{"formula": "Ti6TaZn3Ga18", "sg": "P4mm, tetragonal", "xc": "OFR2", "net magnetization [μB/atom]": 0.0}
{"formula": "Hf3Ti2N6", "sg": "R-3m, rhombohedral", "xc": "PBEsol", "net magnetization [μB/atom]": 0.0}
{"formula": "Ge4TeSe3", "sg": "Pmn21", "xc": "r2SCAN+rVV10", "net magnetization [μB/atom]": 0.0}
{"formula": "Co8Ir15Zn9", "sg": "P3m1", "xc": "r2SCAN", "remark": "the magnetic order is undecided", "net magnetization [μB/atom]": 0.7}
{"formula": "BiS2", "sg": "C2/m", "xc": "r2SCAN+rVV10", "net magnetization [μB/atom]": 0.0}
{"formula": "Mg3CdS4", "sg": "I4/mmm, tetragonal", "xc": "r2SCAN+rVV10", "net magnetization [μB/atom]": 0.0}
{"formula": "V5WO12", "sg": "Cmmm, orthorhombic", "xc": "r2SCAN", "remark": "the magnetic order is undecided", "net magnetization [μB/atom]": 0.4}
{"formula": "AgBeGaTe3", "sg": "Cm, monoclinic", "xc": "r2SCAN+rVV10", "net magnetization [μB/atom]": 0.0}
{"formula": "Hf5AuB8Bi", "sg": "P3m1", "xc": "r2SCAN", "net magnetization [μB/atom]": 0.0}
{"formula": "YAgHfTe4", "sg": "P2/m, monoclinic", "xc": "r2SCAN+rVV10", "net magnetization [μB/atom]": 0.0}
{"formula": "Co3NiGa2", "sg": "P4/mmm", "xc": "r2SCAN", "net magnetization [μB/atom]": 0.9}
{"formula": "Mg8Mo16O55Te", "sg": "P1", "xc": "HSE06", "net magnetization [μB/atom]": 0.0}